- VSe (P63/mmc, no. 194), (10-10) surface plane, 6.3 Å thick film: DFT-PBEsol density of states within about 0.2 eV of the Fermi energy 1.006 states/eV per atom
- WSTe (R3m, no. 160), ultrathin sheet, 2L: PET-MAD-S 1.6+D3(BJ) (machine-learned potential) cleavage energy 0.50 J m-2
- Co5Pd2 (C2/m): EAM (force field) average volume per atom 12.4 Å3/atom
- 3R-MoS2 (R3m, no. 160), ultrathin sheet, 3L: r²SCAN+rVV10 calculated energy gap 1.09 eV
- 2H-ZnSe, (10-10) surface plane, 7.0 Å thick film: HSE06@PBE ionization potential (IP) 6.37 eV; vs experimental value: ZnSe (phase not stated): ionisation energy 6.82 eV (photothreshold)
- GeSb2Te4 (R3m, no. 160), ultrathin sheet, 1L nanosheet: DFT (LDA) (remark: doubtful) ionization potential (IP) 5.29 eV
- TiO2(B) (C2/m, no. 12), (001) surface plane, 12.5 Å thick film: DFT-PBE (remark: doubtful: it includes the strain energy of another functional's geometry) surface energy γ 0.33 J m-2; vs experimental value: TiO2 (rutile, P42/mnm): mean surface energy 2.2 J/m² (calorimetry)
- InNbSi2 (R3m), (11-20) surface, 6.9 Å film: DFT-PBE (remark: doubtful: it includes the strain energy of another functional's geometry) surface energy γ 0.93 J m-2
- ReTe2 (Pa-3, no. 205): optB86b-vdW (remark: doubtful: it includes the strain energy of another functional's geometry) ΔE_f 0.25 eV atom⁻¹
- Mn2VPO7 (Cm): DFT-PBE mass density 3.788 g/cm^3, average nearest-neighbor distance ⟨d_NN⟩ 1.708 Å, a-axis length 6.495 Å, unit-cell parameter b 8.653 Å, c-axis lattice parameter 4.867 Å, conventional unit-cell parameter β 103.1 deg
- Cs2HgGeCl6 (Amm2, no. 38), neutral Cu_i, 30-atom cell, μ_i = μ_i(pure element): SevenNet-l3i5 (machine-learned potential) ΔE_f 1.45 eV
- ordered InP0.5Sb0.5 (R3m, no. 160), (11-20) surface plane, 4.4 Å thick film: DFT-PBE CBM depth below vacuum 3.58 eV